{"formula": "triply charged cation [Fe(NH2OH)(H2O)5]³⁺ in water", "case": "octahedral, sextet, ligand bound by 1 O on N, protonated at amine N; ligand, in any protonation state: hydroxylamine", "xc": "ωB97M-V/SMD//B3LYP-D4 with no outer waters", "Wiberg bond order from Fe to the ligand's O on N": 0.54, "minimum Fe–water Wiberg bond order": 0.21, "highest Wiberg bond index (WBI) between Fe and a coordinated water molecule": 0.25}